Task: estimate the r2SCAN meta-GGA result for BaCuScS3 (Cmcm).
Answer: crystallographic density Dx 4.43 g/cm3, E_compound − E_competing phases -67 meV per atom and E_coh 5.03 eV per atom

Q: What does r2SCAN+rVV10 give for BiScO4 (Cmmm)?
A: The crystallographic density Dx is 6.88 g/cm3 and the E_coh is 5.20 eV per atom.

Q: What does SCAN give for Be4CdPo5 (I-4, tetragonal)?
A: The crystallographic density Dx is 7.35 g/cm3.

Q: What does r2SCAN+rVV10 give for CsInAs (Immm, orthorhombic)?
A: The crystallographic density Dx is 4.70 g/cm3, the E_compound − E_competing phases is 113 meV per atom and the E_coh is 2.64 eV per atom.